DFT results

* interstitial H near the interface of amorphous SiO2 on amorphous InGaZnO4 (model 2), 3.5 Å into the amorphous InGaZnO4 from interface 2, bonded to 1 O at charge +1, bonded to 1 Ga + 1 In at charge -1: HISS (remark: one site in one model; shallow levels aren't counted; its depth differs with its charge) stable charge across the gap of amorphous InGaZnO4 1 e
* O-vacancy defect near the interface of an amorphous Al2O3 film on amorphous InGaZnO4, 5.1 Å into the a-Al2O3 from interface 1: TASK (remark: one site in one model; shallow levels aren't counted; a nearby site is lower; a lower state of another sort isn't counted; a lower structure may be missing) stable charge across the gap of amorphous InGaZnO4 2 e
* O-vacancy defect near the interface of an amorphous HfO2 film on amorphous InGaZnO4, z = 1.8 Å into a-HfO2 (z = 0 at interface 2), bonding neighbors: 3 Hf: r²SCAN (remark: one site in one model; shallow levels aren't counted; the defect moves or rebonds away from this site; a lower structure may be missing) stable charge across the gap of amorphous InGaZnO4 2 e